r2SCAN shifted to the HSE06 gap gives CaSnS2 (Pmn21) a long-wavelength refractive index of 3.28, an electronic contribution to the dielectric constant of 10.7, a 589 nm refractive index of 3.80, a Δn(λ → ∞) of 0.828, a Δn at 589 nm of 1.198 and a direct absorption edge (α = 1 μm⁻¹) of 0.98 eV.